DFT results

Q: What does GGA-PBEsol give for Cs$_{4}$Rb$_{4}$ZnHgBi$_{4}$ in C2/m (at a pressure of 1 GPa) (remark: doubtful)?
A: The hole mass (harmonic mean over directions) is 0.967 m_e.

Q: What does rev-vdW-DF2 give for In3GaS4 in Cm (+1% biaxial strain in the (100) plane)?
A: The hole mass (harmonic mean over directions) is 0.195 m_e, the energy relative to the unstrained cell is 1.306 meV/atom and the mean in-plane stress, positive in tension is 0.886 GPa.